With rSCAN, we obtain for Al₅GaP₃As₃ (P31m, no. 157) (remark: doubtful: it includes the strain energy of another functional's geometry) a mixing energy relative to Ga₂PAs and Al₂PAs in the P3m1 structure of 4.935 meV/atom.